Computed values

Q: What does LDA give for O-site P in CdI2-type NiO₂ (1-in-18 replacement) (remark: doubtful)?
A: The net magnetic moment of the simulation cell (spin only) is 0.208 Bohr magnetons and the maximum atom-resolved spin moment is 0.036 Bohr magnetons.

Q: What does PBEsol give for a neutral Ca vacancy in CaB2S4 (Cc) (42-atom cell) (remark: doubtful: two programs disagree under PBEsol)?
A: The net magnetic moment of the simulation cell (spin only) is 0.259 Bohr magnetons.

Q: What does revTPSS give for a neutral missing Ge atom (site 2 of 7) in ordered Ge₀.₈₇₅Si₀.₁₂₅ (Pm) (supercell of 32 atoms) (remark: doubtful: the moment doesn't fit the electron count, so bands are partly filled on this k-mesh)?
A: The net magnetic moment of the simulation cell (spin only) is 0.518 Bohr magnetons and the maximum atom-resolved spin moment is 0.118 Bohr magnetons.

Q: What does r2SCAN+rVV10 give for Al-site Hg in KAg₂AlF₆ (R3̄) (1-in-4 replacement)?
A: The net magnetic moment of the simulation cell (spin only) is 1 Bohr magnetons and the maximum atom-resolved spin moment is 0.167 Bohr magnetons.

Task: estimate the TASK result for Sn-site Mo in LN-type ZnSnO₃ (1-in-8 replacement).
Answer: net magnetic moment of the simulation cell (spin only) 2 Bohr magnetons and maximum atom-resolved spin moment 1.784 Bohr magnetons

Task: estimate the rVV10 result for Sb-site vanadium (3-fold site) in stibnite (Sb₂S₃) (6.25% V doping).
Answer: net magnetic moment of the simulation cell (spin only) 2 Bohr magnetons and maximum atom-resolved spin moment 1.755 Bohr magnetons

Q: What does LDA+U give for V substituting for Ti (site 2 of 2) in Bi2Ti4O11 (C2/m) (1 in 8)?
A: The net magnetic moment of the simulation cell (spin only) is 1 Bohr magnetons and the maximum atom-resolved spin moment is 0.951 Bohr magnetons.

Task: estimate the HSE06 result for Mg-site In (4-fold site) in RbMg₄Sb₃ (R3̄m) (1-in-16 replacement) (remark: doubtful).
Answer: net magnetic moment of the simulation cell (spin only) 0.500 Bohr magnetons and maximum atom-resolved spin moment 0.091 Bohr magnetons

Q: What does HSE06 give for N-site O in UNCl (P4/nmm) (1-in-8 replacement)?
A: The net magnetic moment of the simulation cell (spin only) is 17 Bohr magnetons and the maximum atom-resolved spin moment is 1.724 Bohr magnetons.

Q: What does r2SCAN give for W-site Mg in Ba₂WO₅ (Pnma) (1-in-4 replacement)?
A: The net magnetic moment of the simulation cell (spin only) is 4 Bohr magnetons and the maximum atom-resolved spin moment is 0.880 Bohr magnetons.

Q: What does GAM give for Pd-site Cu in Hf₂PdAg₃ (P4mm) (1-in-4 replacement) (remark: doubtful: a missing or small moment may come from starting with too little spin, or none)?
A: The net magnetic moment of the simulation cell (spin only) is 0.002 Bohr magnetons and the maximum atom-resolved spin moment is 0.000 Bohr magnetons.

Task: estimate the PBEsol result for a neutral C interstitial in Co2PdNi (P-6m2) (36-atom cell) (remark: doubtful).
Answer: net magnetic moment of the simulation cell (spin only) 37.76 Bohr magnetons

Q: What does r2SCAN+D3(BJ)-ATM give for a neutral S vacancy (next to 6 Ba) in Ba3SnS4 (Pmm2) (32-atom cell) (remark: doubtful: the moment doesn't fit the electron count, so bands are partly filled on this k-mesh)?
A: The net magnetic moment of the simulation cell (spin only) is 0.952 Bohr magnetons and the maximum atom-resolved spin moment is 0.025 Bohr magnetons.

Q: What does r2SCAN give for Hf-site Mg in orthorhombic-II HfO₂ (1-in-8 replacement)?
A: The net magnetic moment of the simulation cell (spin only) is 2 Bohr magnetons and the maximum atom-resolved spin moment is 0.549 Bohr magnetons.

Task: estimate the EV93 result for O-site P (4-fold site) in RbCrS₂O₈ (P3̄) (1-in-24 replacement) (remark: doubtful: the run may have ended in a false, metastable or unconverged electronic or spin state).
Answer: net magnetic moment of the simulation cell (spin only) 10 Bohr magnetons

Q: What does LDA give for Zn substituting for Co in AuCoO2 (P63/mmc) (1 in 8) (remark: doubtful: the moment doesn't fit the electron count, so bands are partly filled on this k-mesh)?
A: The net magnetic moment of the simulation cell (spin only) is 0.751 Bohr magnetons and the maximum atom-resolved spin moment is 0.075 Bohr magnetons.